{"formula": "In5AlFe4Mn2", "sg": "I4/mmm, tetragonal", "xc": "r2SCAN", "remark": "doubtful: the cell and its end members may not have kept one structure", "ΔE_mix vs. P4/mmm MnFe2Al3 and P4/mmm MnFe2In3 [meV/atom]": 40.65}